First-principles data

crystal; symmetry; system; theory; highest power factor over relaxation time (300 K) [×10¹⁰ W/(m K² s)]; highest power factor over relaxation time (600 K) [×10¹⁰ W/(m K² s)]; highest power factor over relaxation time (900 K) [×10¹⁰ W/(m K² s)]
LiScP2O7; P21; electrons; HSE06 with spin–orbit coupling; 5.5; 6.6; 6.0